Calculated properties

Q: What does AM05 give for YScAg3 [Cmcm] (remark: doubtful: it includes the strain energy of another functional's geometry)?
A: The energy of mixing ΔE_mix (reference states: Sc₂Ag₃ and Y₂Ag₃, both in space group I4/mmm) is 13.74 meV per atom.